We ran LAK on r²SCAN geometries on an O atom (bonded to 1 In, 1 Ga and 2 Zn; 2.69 Å from the defect) at an O vacancy holding one H (charge -1; as H on metal; the missing O was bonded to 1 In and 3 Zn; nearest metals Zn at 1.7 Å, Zn at 1.9 Å, Zn at 2.6 Å, In at 3.1 Å and Ga at 3.3 Å) in amorphous InGaZnO$_{4}$ (remark: such values missed their lab check; a learned potential made the glass; metals trap two of the electrons, and in HSE06 such forms are almost never as stable as charge +1) and found that its oxygen-17 quadrupolar coupling C_Q is 2.68 MHz.